formula, case, method, remark, result
a-InGaZnO4 (cooling rate 270 K/ps), "O atom (bonded to 2 In and 1 Ga; 3.27 Å from the defect) at interstitial H (charge +1; as a hydroxyl; nearest metals Zn at 2.6 Å, Zn at 2.6 Å, Zn at 2.7 Å, In at 2.9 Å and Ga at 3.1 Å)", DFT-r2SCAN, "not checked against measurements; a learned potential made the glass; without the cell's charged background, about 0.2 eV higher per unit of positive charge; with the core hole its sign may differ", O 1s BE shift (initial state only) vs. mean O BE of the defect-free film -0.09 eV; initial-state chemical shift of the O 1s XPS binding energy from the same atom's defect-free value 0.05 eV
amorphous In-Ga-Zn oxide (In:Ga:Zn = 1:1:2), "O atom (bonded to 2 In and 1 Ga; 2.83 Å from the defect) at interstitial H (charge -1; as H on metal; nearest metals Ga at 1.6 Å, Zn at 2.1 Å, Ga at 2.6 Å, Zn at 2.7 Å and Ga at 3.1 Å)", DFT-r2SCAN, "not checked against measurements; a learned potential made the glass; usually not the lowest form at this charge; without the cell's charged background, about 0.2 eV higher per unit of positive charge; with the core hole its sign may differ", O 1s BE shift (initial state only) vs. mean O BE of the defect-free film -0.06 eV; initial-state chemical shift of the O 1s XPS binding energy from the same atom's defect-free value 0.29 eV
a-InGaZnO (In:Ga:Zn = 1:2:1), "O atom (bonded to 2 Ga and 1 Zn; to 1 In, 2 Ga and 1 Zn without the defect; 1.89 Å from the defect) at an O vacancy (charge +2; the missing O was bonded to 2 Ga and 1 Zn; nearest metals Zn at 2.2 Å, Ga at 2.3 Å, Ga at 2.3 Å, Ga at 3.0 Å and Ga at 3.2 Å)", DFT-r2SCAN, "not checked against measurements; a learned potential made the glass; without the cell's charged background, about 0.2 eV higher per unit of positive charge; with the core hole its sign may differ", O 1s BE shift (initial state only) vs. mean O BE of the defect-free film 1.02 eV; initial-state chemical shift of the O 1s XPS binding energy from the same atom's defect-free value 0.87 eV
a-InGaZnO (In:Ga:Zn = 10:1:1), "O atom (bonded to 3 In and 1 Zn; 3.81 Å from the defect) at an O vacancy holding two H (charge +2; as one H on metal and a hydroxyl; the missing O was bonded to 3 In; nearest metals In at 1.8 Å, In at 2.3 Å, In at 2.3 Å, In at 3.2 Å and In at 3.6 Å)", DFT-r2SCAN, "not checked against measurements; a learned potential made the glass; without the cell's charged background, about 0.2 eV higher per unit of positive charge; with the core hole its sign may differ", O 1s BE shift (initial state only) vs. mean O BE of the defect-free film 0.09 eV; initial-state chemical shift of the O 1s XPS binding energy from the same atom's defect-free value 0.06 eV
a-InGaZnO (In:Ga:Zn = 5:1:6), "O atom (bonded to 1 In and 3 Zn; 2.66 Å from the defect) at an O vacancy (charge 0; the missing O was bonded to 1 In and 3 Zn; nearest metals In at 1.5 Å, Zn at 1.5 Å, Zn at 2.4 Å, Zn at 2.9 Å and In at 3.5 Å)", DFT-r2SCAN, not checked against measurements; a learned potential made the glass; it may ionize in a larger cell; with the core hole its sign may differ, O 1s BE shift (initial state only) vs. mean O BE of the defect-free film 0.36 eV; initial-state chemical shift of the O 1s XPS binding energy from the same atom's defect-free value 0.42 eV
a-In2O3, "O atom (bonded to 4 In; 3.52 Å from the defect) at interstitial H (charge +1; as a hydroxyl; nearest metals In at 2.6 Å, In at 2.6 Å, In at 2.9 Å, In at 3.0 Å and In at 3.2 Å)", DFT-r2SCAN, "not checked against measurements; a learned potential made the glass; without the cell's charged background, about 0.2 eV higher per unit of positive charge; with the core hole its sign may differ", O 1s BE shift (initial state only) vs. mean O BE of the defect-free film 0.52 eV; initial-state chemical shift of the O 1s XPS binding energy from the same atom's defect-free value 0.28 eV
a-InGaZnO (In:Ga:Zn = 1:3:2), "O atom (bonded to 2 Ga and 1 Zn; 3.73 Å from the defect) at an O vacancy holding one H (charge -1; as H on metal; the missing O was bonded to 1 Ga and 3 Zn; nearest metals Ga at 1.6 Å, Zn at 1.6 Å, Ga at 2.0 Å, Ga at 3.2 Å and Ga at 3.3 Å)", DFT-r2SCAN, "not checked against measurements; a learned potential made the glass; it may ionize in a larger cell; metals trap two of the electrons, and in HSE06 such forms are almost never as stable as charge +1; without the cell's charged background, about 0.2 eV higher per unit of positive charge; with the core hole its sign may differ", O 1s BE shift (initial state only) vs. mean O BE of the defect-free film 0.21 eV; initial-state chemical shift of the O 1s XPS binding energy from the same atom's defect-free value -0.15 eV
a-InGaZnO (In:Ga:Zn = 2:1:1), "O atom (bonded to 1 In and 3 Zn; 3.08 Å from the defect) at interstitial H (charge -1; as H on metal; nearest metals Ga at 1.8 Å, In at 2.1 Å, Zn at 2.6 Å, Zn at 2.7 Å and In at 3.0 Å)", DFT-r2SCAN, "not checked against measurements; a learned potential made the glass; usually not the lowest form at this charge; without the cell's charged background, about 0.2 eV higher per unit of positive charge; with the core hole its sign may differ", O 1s BE shift (initial state only) vs. mean O BE of the defect-free film 0.22 eV; initial-state chemical shift of the O 1s XPS binding energy from the same atom's defect-free value 0.02 eV
amorphous In-Zn oxide (In:Zn = 1:5), "O atom (bonded to 1 In and 3 Zn; 3.04 Å from the defect) at an O vacancy holding one H (charge -1; as H on metal; the missing O was bonded to 1 In and 3 Zn; nearest metals Zn at 1.8 Å, Zn at 2.2 Å, In at 2.3 Å, Zn at 2.5 Å and Zn at 3.1 Å)", DFT-r2SCAN, "not checked against measurements; a learned potential made the glass; it may ionize in a larger cell; metals trap two of the electrons, and in HSE06 such forms are almost never as stable as charge +1; without the cell's charged background, about 0.2 eV higher per unit of positive charge; with the core hole its sign may differ", O 1s BE shift (initial state only) vs. mean O BE of the defect-free film 0.07 eV; initial-state chemical shift of the O 1s XPS binding energy from the same atom's defect-free value -0.17 eV
amorphous In-Ga-Zn oxide (In:Ga:Zn = 4:2:3), "O atom (bonded to 2 In and 2 Zn; 3.51 Å from the defect) at interstitial H (charge -1; as a hydroxyl; nearest metals Zn at 2.4 Å, Zn at 2.6 Å, Ga at 2.7 Å, In at 2.8 Å and In at 2.8 Å)", DFT-r2SCAN, "not checked against measurements; a learned potential made the glass; metals trap two of the electrons, and in HSE06 such forms are almost never as stable as charge +1; without the cell's charged background, about 0.2 eV higher per unit of positive charge; with the core hole its sign may differ", O 1s BE shift (initial state only) vs. mean O BE of the defect-free film 0.02 eV; initial-state chemical shift of the O 1s XPS binding energy from the same atom's defect-free value 0.17 eV
a-InGaZnO (In:Ga:Zn = 1:3:6), "O atom (bonded to 1 Ga and 3 Zn; 2.64 Å from the defect) at interstitial H (charge -1; as a hydroxyl; nearest metals Zn at 2.4 Å, Zn at 2.4 Å, Zn at 2.6 Å, Zn at 2.7 Å and In at 2.7 Å)", DFT-r2SCAN, "not checked against measurements; a learned potential made the glass; it may ionize in a larger cell; metals trap two of the electrons, and in HSE06 such forms are almost never as stable as charge +1; without the cell's charged background, about 0.2 eV higher per unit of positive charge; with the core hole its sign may differ", O 1s BE shift (initial state only) vs. mean O BE of the defect-free film 0.17 eV; initial-state chemical shift of the O 1s XPS binding energy from the same atom's defect-free value 0.02 eV
a-InGaZnO (In:Ga:Zn = 5:1:3), "O atom (bonded to 2 In and 2 Zn; 3.43 Å from the defect) at an O vacancy (charge +2; the missing O was bonded to 2 In and 1 Zn; nearest metals Zn at 2.2 Å, In at 2.3 Å, In at 2.7 Å, Zn at 3.2 Å and In at 3.3 Å)", DFT-r2SCAN, "not checked against measurements; a learned potential made the glass; without the cell's charged background, about 0.2 eV higher per unit of positive charge; with the core hole its sign may differ", O 1s BE shift (initial state only) vs. mean O BE of the defect-free film 0.30 eV; initial-state chemical shift of the O 1s XPS binding energy from the same atom's defect-free value 0.11 eV
a-InGaZnO (In:Ga:Zn = 3:2:1), "O atom (bonded to 3 Ga; to 1 In and 2 Ga without the defect; 3.52 Å from the defect) at interstitial H (charge -1; as a hydroxyl; nearest metals In at 2.6 Å, In at 2.7 Å, In at 2.9 Å, In at 2.9 Å and Ga at 3.2 Å)", DFT-r2SCAN, "not checked against measurements; a learned potential made the glass; it may ionize in a larger cell; metals trap two of the electrons, and in HSE06 such forms are almost never as stable as charge +1; without the cell's charged background, about 0.2 eV higher per unit of positive charge; with the core hole its sign may differ", O 1s BE shift (initial state only) vs. mean O BE of the defect-free film -0.20 eV; initial-state chemical shift of the O 1s XPS binding energy from the same atom's defect-free value -0.34 eV
amorphous In-Ga-O with In:Ga = 1:1, "O atom (bonded to 2 In and 1 Ga; 2.85 Å from the defect) at an O vacancy (charge 0; the missing O was bonded to 1 In and 2 Ga; nearest metals Ga at 1.4 Å, Ga at 1.6 Å, In at 2.6 Å, In at 3.8 Å and In at 3.9 Å)", DFT-r2SCAN, not checked against measurements; a learned potential made the glass; with the core hole its sign may differ, O 1s BE shift (initial state only) vs. mean O BE of the defect-free film -0.05 eV; initial-state chemical shift of the O 1s XPS binding energy from the same atom's defect-free value 0.23 eV
amorphous In-Ga-Zn oxide (In:Ga:Zn = 2:1:2), "O atom (bonded to 2 In and 2 Zn; 3.07 Å from the defect) at an O vacancy holding one H (charge +1; as H on metal; the missing O was bonded to 2 Ga and 1 Zn; nearest metals Ga at 1.8 Å, Zn at 2.1 Å, Ga at 2.3 Å, Zn at 2.9 Å and In at 3.2 Å)", DFT-r2SCAN, "not checked against measurements; a learned potential made the glass; without the cell's charged background, about 0.2 eV higher per unit of positive charge; with the core hole its sign may differ", O 1s BE shift (initial state only) vs. mean O BE of the defect-free film 0.31 eV; initial-state chemical shift of the O 1s XPS binding energy from the same atom's defect-free value -0.03 eV
a-InGaZnO (In:Ga:Zn = 3:1:2), "O atom (bonded to 3 In; to 4 In without the defect; 2.84 Å from the defect) at an O vacancy (charge +2; the missing O was bonded to 3 In and 1 Zn; nearest metals In at 2.4 Å, In at 2.5 Å, In at 2.6 Å, Zn at 2.8 Å and In at 3.5 Å)", DFT-r2SCAN, "not checked against measurements; a learned potential made the glass; without the cell's charged background, about 0.2 eV higher per unit of positive charge; with the core hole its sign may differ", O 1s BE shift (initial state only) vs. mean O BE of the defect-free film 0.36 eV; initial-state chemical shift of the O 1s XPS binding energy from the same atom's defect-free value 0.24 eV
amorphous In-Ga-O with In:Ga = 3:1, "O atom (neighbours Ga at 1.86 Å (which has 3 O), In at 2.09 Å (5 O), In at 2.43 Å (6 O); 2.89 Å from the defect) at interstitial H (charge -1; as H on metal; nearest metals Ga at 1.5 Å, Ga at 3.0 Å, In at 3.0 Å, Ga at 3.1 Å and Ga at 3.2 Å)", DFT-r2SCAN, "not checked against measurements; a learned potential made the glass; usually not the lowest form at this charge; without the cell's charged background, about 0.2 eV higher per unit of positive charge; with the core hole its sign may differ", O 1s BE shift (initial state only) vs. mean O BE of the defect-free film -0.57 eV; initial-state chemical shift of the O 1s XPS binding energy from the same atom's defect-free value -0.35 eV
amorphous In-Zn oxide (In:Zn = 1:1), "O atom (bonded to 2 In and 1 Zn; 2.79 Å from the defect) at an O vacancy holding one H (charge +1; as H on metal; the missing O was bonded to 4 In; nearest metals In at 2.1 Å, In at 2.1 Å, In at 2.4 Å, In at 2.5 Å and In at 3.6 Å)", DFT-r2SCAN, "not checked against measurements; a learned potential made the glass; without the cell's charged background, about 0.2 eV higher per unit of positive charge; with the core hole its sign may differ", O 1s BE shift (initial state only) vs. mean O BE of the defect-free film -0.30 eV; initial-state chemical shift of the O 1s XPS binding energy from the same atom's defect-free value 0.06 eV
amorphous Ga-Zn-O with Ga:Zn = 5:1, "O atom (bonded to 2 Ga and 1 Zn; 2.84 Å from the defect) at an O vacancy (charge 0; the missing O was bonded to 3 Ga; nearest metals Ga at 1.6 Å, Ga at 1.6 Å, Ga at 2.3 Å, Ga at 3.3 Å and Ga at 3.7 Å)", DFT-r2SCAN, not checked against measurements; a learned potential made the glass; with the core hole its sign may differ, O 1s BE shift (initial state only) vs. mean O BE of the defect-free film -0.29 eV; initial-state chemical shift of the O 1s XPS binding energy from the same atom's defect-free value 0.11 eV
amorphous Ga-Zn-O with Ga:Zn = 2:1, "O atom (bonded to 2 Ga and 1 Zn; 2.72 Å from the defect) at an O vacancy (charge +2; the missing O was bonded to 1 Ga and 2 Zn; nearest metals Ga at 1.9 Å, Zn at 2.9 Å, Ga at 2.9 Å, Zn at 3.0 Å and Zn at 3.1 Å)", DFT-r2SCAN, "not checked against measurements; a learned potential made the glass; without the cell's charged background, about 0.2 eV higher per unit of positive charge; with the core hole its sign may differ", O 1s BE shift (initial state only) vs. mean O BE of the defect-free film -0.13 eV; initial-state chemical shift of the O 1s XPS binding energy from the same atom's defect-free value 0.27 eV
amorphous In-Ga-Zn oxide (In:Ga:Zn = 1:4:1), "O atom (bonded to 1 In and 2 Ga; 3.02 Å from the defect) at an O vacancy holding one H (charge +1; as H on metal; the missing O was bonded to 1 In and 2 Ga; nearest metals Zn at 2.0 Å, In at 2.3 Å, Ga at 2.7 Å, Ga at 3.1 Å and Ga at 3.4 Å)", DFT-r2SCAN, "not checked against measurements; a learned potential made the glass; includes a lasting rearrangement of the glass; without the cell's charged background, about 0.2 eV higher per unit of positive charge; with the core hole its sign may differ", O 1s BE shift (initial state only) vs. mean O BE of the defect-free film 0.37 eV; initial-state chemical shift of the O 1s XPS binding energy from the same atom's defect-free value 0.13 eV
metal-insulator-metal structure with W(110) electrodes and an amorphous Al2O3 dielectric, model's only O atom bonded to three Al and one W in the amorphous Al2O3 in a stack, PBEsol on r²SCAN geometries, "atoms' shifts narrowly missed their lab check; one small model of the interface; the stack has a lower, rebuilt form; the shift's zero is unsure by a few tenths of an eV", initial-state O 1s binding-energy shift (relative to the mean line 3 to 5.5 Å from the metal in the amorphous Al2O3) -0.33 eV
a-InGaZnO (In:Ga:Zn = 4:1:1), "O atom (bonded to 4 In; 3.22 Å from the defect) at an O vacancy (charge 0; the missing O was bonded to 3 In and 1 Zn; nearest metals Zn at 1.9 Å, In at 2.0 Å, In at 2.1 Å, In at 2.3 Å and In at 3.7 Å)", DFT-r2SCAN, not checked against measurements; a learned potential made the glass; it may ionize in a larger cell; with the core hole its sign may differ, O 1s BE shift (initial state only) vs. mean O BE of the defect-free film 0.22 eV; initial-state chemical shift of the O 1s XPS binding energy from the same atom's defect-free value 0.14 eV
a-InGaZnO (In:Ga:Zn = 2:2:1), "O atom (bonded to 1 In, 2 Ga and 1 Zn; 3.88 Å from the defect) at interstitial H (charge -1; as H on metal; nearest metals In at 1.8 Å, In at 1.9 Å, Ga at 2.7 Å, Ga at 3.2 Å and In at 3.4 Å)", DFT-r2SCAN, "not checked against measurements; a learned potential made the glass; usually not the lowest form at this charge; without the cell's charged background, about 0.2 eV higher per unit of positive charge; with the core hole its sign may differ", O 1s BE shift (initial state only) vs. mean O BE of the defect-free film 0.14 eV; initial-state chemical shift of the O 1s XPS binding energy from the same atom's defect-free value -0.01 eV